monoclinic Ti₈C₃N₂ [C2/m], bismuth-for-titanium substitution (next to 3 C and 1 N), 1 of 16 replaced | DFT-LDA | density of states within about 0.4 eV of the Fermi level: 0.544 states/eV per atom
NiCuAl2 [Fm-3m], (110) surface, 4.1 Å film | r²SCAN | mean distance to the nearest neighbour: 2.476 Å | distance between the film's outermost nuclei: 2.124 Å | shortest distance between two atoms: 2.461 Å
trigonal VMo₃SeTe₇ [P3m1], bromine-for-tellurium substitution (site 6 of 7), 1 of 21 replaced | DFT-LDA (remark: doubtful: the moment doesn't fit the electron count, so bands are partly filled on this k-mesh) | net spin moment of the cell: 1.811 μB | largest spin moment on one atom: 0.680 μB
cubic SnHgCa₂ [Fm3̄m] | TASK | calculated band gap: 0.34 eV
cubic GaCoIrV [F4̄3m], platinum-for-cobalt substitution, 1 of 8 replaced | r²SCAN+rVV10 | density of states within about 0.4 eV of the Fermi level: 0.436 states/eV per atom | spin polarisation near the Fermi level: 85.23 % | net spin moment of the cell: 17 μB | largest spin moment on one atom: 1.681 μB
tetragonal Cu₃MoTi₄ [P4/mmm], neutral copper on the molybdenum site, 32-atom simulation cell, with respect to the elemental phases | SevenNet-0 (machine-learned potential) | formation energy: 0.53 eV
Cs2PdHgCl6 [I4/mmm], (100) surface, 11.1 Å film | HSE | ionization energy: 7.01 eV
monoclinic Ni₆RhCoRu₈ [Cm] | PET-OMat-S (machine-learned potential) | shear modulus (Hill average): 107.6 GPa | Young's modulus (Hill average): 281.0 GPa | highest zone-centre vibration of the computed cell: 272.1 cm⁻¹ | energy of mixing from Ru4RhNi3 and Ru4CoNi3 in the Imm2 structure: 0.384 meV/atom | Poisson's ratio (Hill average): 0.306 | longitudinal speed of sound in a polycrystal: 5.951 km/s
LaIrSbO [P4/nmm] | SevenNet-l3i5 (machine-learned potential) | elastic constant C44: 18.34 GPa | Poisson's ratio (Hill average): 0.368 | longitudinal speed of sound in a polycrystal: 3.355 km/s | transverse speed of sound in a polycrystal: 1.532 km/s | elastic Debye temperature: 186.5 K
CoPdNi2 [P3m1], (11-20) surface, 6.4 Å film | HSE (remark: doubtful: the run may have ended in a false, metastable or unconverged electronic or spin state) | net magnetic moment: 1.10 μB/atom
monoclinic CaH₄O₂BrCl [Cm] | GGA-PBEsol | onset of strong absorption (10 per μm): 5.610 eV | reflectance at 589 nm: 6.195 % | refractive index at 589 nm: 1.663 | extinction coefficient at 589 nm: 0.000 | refractive index at 193 nm: 2.171 | extinction coefficient at 193 nm: 0.395
orthorhombic AgNa₂P [Cmcm], potassium-for-sodium substitution, 1 of 16 replaced | r²SCAN | substitution energy: 0.22 eV
BaMo2WSe3 [P21/m] | GGA-PBEsol | volume: 21.8 Å³/atom
monoclinic GaBi₃S₃Te₂Se [Pm] | r²SCAN+rVV10 | formation energy: -0.41 eV/atom
trigonal TiHfN [P3m1] | r²SCAN-L | density of states within about 0.4 eV of the Fermi level: 0.725 states/eV per atom
orthorhombic AlGaNiRu [Pmmm], tin-for-aluminum substitution, 1 of 8 replaced | r²SCAN | density of states within about 0.4 eV of the Fermi level: 0.345 states/eV per atom
monoclinic Sn₃TaS₄Se₄ [Pm] | r²SCAN+D3(BJ) | volume: 24.5 Å³/atom
monoclinic Bi₃Sc₂SbTe₉ [Cm] | rVV10 | formation energy: -0.51 eV/atom
LaCu7O12 [Im-3], neutral Cu vacancy (6-fold site), 40-atom cell, from the pure elements | DFT-LDA (remark: doubtful: it includes the strain energy of another functional's geometry) | formation energy: 4.17 eV
monoclinic Pt₃SnSe₈ [P2/m], neutral selenium on the platinum site (site 3 of 3), 24-atom simulation cell, with respect to the elemental phases | BEEF-vdW (remark: doubtful: it includes the strain energy of another functional's geometry) | formation energy: 1.74 eV
trigonal Co₈MoNbTa₂ [P3m1], neutral cobalt monovacancy (site 1 of 4), 36-atom simulation cell, with respect to the elemental phases | PET-OMat-S (machine-learned potential) | formation energy: 1.68 eV
orthorhombic ordered PbSe₀.₆Te₀.₄ [Immm] | HSE | lattice constant a: 4.458 Å | lattice constant b: 6.331 Å | lattice constant c: 22.31 Å | density: 8.060 g/cm³ | mean distance to the nearest neighbour: 3.112 Å | shortest distance between two atoms: 3.065 Å
tetragonal IrRuSrSi₂ [I4̄m2], (100) facet, 12.5 Å thick film | MVS | work function: 3.90 eV
monoclinic Zn₂SnCd₂Te₅ [Cm] | HSE | calculated widest gap near the Fermi level: 1.458 eV | calculated gap between filled and empty levels: 1.458 eV
Ba2PdGa2, (001) film, about 11 Å thick (on the ordered crystal's own axes), with In for the outermost Ga | GGA-PBEsol | mean distance to the nearest neighbour: 2.937 Å | height between the outermost atoms: 8.428 Å | distance from a replaced site to the nearest atom of the rest of the film: 2.785 Å
orthorhombic Nb₁₁Ta [Immm], (001) facet, 9.8 Å thick film | r²SCAN+SOC | work function: 3.52 eV
tetragonal MoW₂ZrN₂ [P4mm], (110) facet, 8.5 Å thick film | r²SCAN | density of states within about 0.2 eV of the Fermi level: 0.619 states/eV per atom
tetragonal ScLa₄ [I4/mmm], (101) facet, 7.2 Å thick film | r²SCAN+SOC (remark: doubtful: it includes the strain energy of another functional's geometry) | surface energy: 0.93 J/m2
Ge9Si7 [R3m], P substituting for Ge (site 6 of 9), 1 in 27 | r²SCAN | lattice constant a: 3.932 Å | lattice constant c: 76.81 Å | mean distance from the doped site to its 4 nearest neighbours: 2.367 Å | change in volume per atom: -0.512 %
monoclinic ordered Cd₀.₁₂₅Zn₀.₈₇₅Te [Cm], aluminum-for-zinc substitution (site 6 of 7), 1 of 21 replaced | r²SCAN | lattice constant a: 7.596 Å | lattice constant b: 4.379 Å | lattice constant c: 28.60 Å | mean distance from the doped site to its 4 nearest neighbours: 2.692 Å | change in volume per atom: 0.906 %
monoclinic Sn₃InAg [C2/m], (100) facet, 9.2 Å thick film | HSE | calculated band gap: 0.00 eV
Sc2Co3Cu2Au2 [Fmm2] | r²SCAN | mean distance from Au to its 13 nearest neighbours: 2.826 Å